Calculated properties

Formula; Case; Theory; Remark; Quadrupole coupling C_Q of ⁶⁷Zn [MHz]
amorphous InGaZnO4 (cooled at 270 K/ps); "Zn atom (bonded to 5 O; 2.51 Å from the defect) at interstitial H (charge +1; as a hydroxyl; nearest metals Zn at 2.5 Å, Zn at 2.5 Å, In at 2.7 Å, Ga at 3.0 Å and Ga at 3.0 Å)"; LAK on r2SCAN geometries; "such values missed their lab check; a learned potential made the glass; the sign means little, as η is near 1"; 8.7